monoclinic HfO2 (P2_1/c), hafnium-site titanium neighboring oxygen-site carbon, charge +1, spin 1/2, on the O site with 3 Hf at a mean 2.08 Å, about C1 symmetry, nucleus: Hf with 6 O at 2.04 to 2.24 Å and 1 C at 2.36 Å, 2.36 Å from the atom with the most spin | PBEsol on HSE06 geometries (remark: hardly checked against measurements for such a metal; this charge is never the stable one; the isotropic part lacks core polarization) | isotropic hyperfine coupling constant of ¹⁷⁷Hf 11.0 MHz | ¹⁷⁷Hf dipolar HFC A_dip (A∥ = A_iso + 2A_dip) 1.77 MHz